When barium peroxide in Cmcm is calculated with PBEsol, the lowest optical phonon at the zone centre (negative if imaginary) is 91.45 cm⁻¹ and the mean electronic relative permittivity is 3.148.
When titanium oxyfluoride in P4/mmm (under an applied pressure of 4.5 GPa) is calculated with LDA (remark: doubtful), the mean electron mass is 1.27 electron masses.
When TaRu in P4/mmm is calculated with LDA, the density of states within about 0.2 eV of the Fermi level is 0.971 states/eV per atom and the mean Fermi velocity is 5.157 10⁵ m/s.
When ordered In0.5Al0.5N in Pna21 (-1% [010] uniaxial strain) is calculated with PBE, the volume is 13.0 Å³ per atom.